With SevenNet-l3i5 (machine-learned potential), we obtain for CaSnZr2Se6 (P4/mmm) a formation energy of -0.93 eV per atom.
With PET-MAD-S 1.6 (machine-learned potential), we obtain for monoclinic BaSrGa₈ (C2/m, #12) a formation energy of -0.51 eV per atom.
Calculations on monoclinic MoNbCN (Pm, #6) with DFT (PBE) yield a formation energy of -0.51 eV per atom.
Calculations on hexagonal GaBNAs (P6̄m2, #187) with r2SCAN+D3(BJ) yield a formation energy of 0.09 eV per atom.
With SevenNet-0 (machine-learned potential), we obtain for Ba3ZrSn2O9 (P4/mmm) a formation energy of -2.58 eV per atom.
With DFT (PBE), we obtain for orthorhombic Hf₂Ti₅N₇ (Immm, #71) (remark: doubtful: it includes the strain energy of another functional's geometry) a formation energy of -1.81 eV per atom.
Calculations on orthorhombic CoFe₇B₄ (Cmm2, #35) with DFT (PBEsol) yield a formation energy of -0.37 eV per atom.
With DFT-LDA, we obtain for a sheet of InGa2Sb3Te9 a formation energy of -0.10 eV per atom.
With PBE+D3(BJ), we obtain for hexagonal ReSTe (P6̄m2, #187) a formation energy of -0.08 eV per atom.
With SevenNet-0 (machine-learned potential), we obtain for YAgAs2 (P4/nmm) a formation energy of -0.77 eV per atom.
With PET-OMAD-S+D3(BJ) (machine-learned potential), we obtain for YInN2 (R-3m) a formation energy of -1.00 eV per atom.
Calculations on ZrS2 (Fm-3m) with MACE-MPA-0 (machine-learned potential) (remark: doubtful: it includes the strain energy of another functional's geometry) yield a formation energy of -1.28 eV per atom. As measured, ZrS2 (P-3m1) has a formation enthalpy of -135.3 kcal/mol (298 K).
With DFT (PBEsol), we obtain for MgCd2TeO6 (Fm-3m) a formation energy of -1.26 eV per atom.
With DFT (PBEsol), we obtain for cubic V₆AlP (Pm3̄, #200) (remark: doubtful: it includes the strain energy of another functional's geometry) a formation energy of -0.41 eV per atom.
With DFT (PBEsol), we obtain for orthorhombic BaSrHfTiO₆ (Pmmm, #47) (remark: doubtful: it includes the strain energy of another functional's geometry) a formation energy of -3.28 eV per atom.
Calculations on orthorhombic TiNbGe₂ (Cmmm, #65) with DFT (PBE) yield a formation energy of -0.34 eV per atom.
With DFT (PBEsol), we obtain for tetragonal LiCaGaP₂ (I4̄m2, #119) a formation energy of -0.73 eV per atom.
With DFT-LDA, we obtain for tetragonal CsPbClBr₂ (P4/mmm, #123) a formation energy of -1.65 eV per atom.
Calculations on tetragonal Al₂Rh (P4/mmm, #123) with DFT (PBEsol) yield a formation energy of -0.69 eV per atom.
With PW91, we obtain for Ni2IrCuAl2 (P-4m2) (remark: doubtful: it includes the strain energy of another functional's geometry) a formation energy of -0.14 eV per atom.
Calculations on trigonal LiPbCrF₆ (P3̄1c, #163) with PBE+U yield a formation energy of -3.00 eV per atom.
Calculations on Ta2NbN3 (Imm2) (Imm2 order with 50% unlike pairs) with DFT (r2SCAN) (remark: doubtful: it includes the strain energy of another functional's geometry) yield a formation energy of -1.31 eV per atom.
With DFT (PBE), we obtain for hexagonal Cu₅Sn₃ (P6̄m2, #187) a formation energy of 0.13 eV per atom.
With DFT (PBEsol), we obtain for orthorhombic TaTi₃Zn₂Si₂ (Cmcm, #63) a formation energy of -0.41 eV per atom.